Calculated properties

crystal	symmetry	system	method	remark	result
monoclinic ordered HfS1.6Se0.4	C2/m, monoclinic	two-dimensional (2D) nanosheet, 2 ML	r2SCAN+D3(BJ)	-	ionisation energy 6.40 eV
RbK2Bi	Fm-3m	Sr substituting for Rb, 1 in 8	HSEsol	-	calculated largest energy gap near the Fermi level 0.242 eV; max. atomic spin moment ms 0.024 μ_B
rhombohedral NiPtRu2	R3m, rhombohedral	-	SevenNet-0 (machine-learned potential)	-	bulk modulus B0 294 GPa
tetragonal GaRh5S8	I-4m2, tetragonal	neutral vacant Rh site (VRh) (6-fold site), 28-site supercell	HSE12s	-	D(E) averaged from about 0.4 eV below to about 0.4 eV above EF 0.192 states/eV per atom
CaPtZn3	-	(110) film, about 10 Å thick ({112} on the underlying tetragonal axes), with Li for the outermost Ca	PBEsol	-	mean nearest-neighbour distance 2.527 angstrom; geometric thickness (center to center of the outermost atoms) 7.907 angstrom; distance from a substituted site to the nearest host atom in the film 2.574 angstrom
tetragonal AgAl2Ti	P4/mmm, tetragonal	neutral antisite Ti on the Al sublattice (TiAl), 32-site supercell	r2SCAN	-	average outward relaxation of the first-neighbor shell around the defect 0.006 angstrom; largest displacement magnitude among host-lattice atoms 0.082 angstrom
tetragonal P2Ru2Sr	I4/mmm, tetragonal	neutral antisite Ru on the P sublattice (RuP), relative to the pure elements, supercell of 25 atoms	r2SCAN-L	doubtful: it includes the strain energy of another functional's geometry	formation enthalpy 3.93 eV
rhombohedral Al5As2P2Sb(11-20) slab	R3m, rhombohedral	slab thickness = 4.0 Å	LDA	-	ionisation energy 5.80 eV
orthorhombic Mn3Ni5Pt2(110) slab	Pmmm, orthorhombic	slab thickness = 8.4 Å	HSE03	-	net magnetic moment μ 1.73 μB/atom
SrHOBr	P63mc	-	r2SCAN+D3(BJ)	-	calculated largest energy gap near the Fermi level 5.190 eV; calculated ε(lowest unoccupied) − ε(highest occupied) 5.190 eV
hexagonal Rh3W	P6_3/mmc, hexagonal	Cd replacing Rh (CdRh), 1 of 18 replaced	PET-OMat-S (machine-learned potential)	-	substitutional energy 1.82 eV
In5Sn2	C2/m	neutral H interstitial, 28-atom cell, In-rich	optB88-vdW	doubtful: it includes the strain energy of another functional's geometry	formation enthalpy 1.10 eV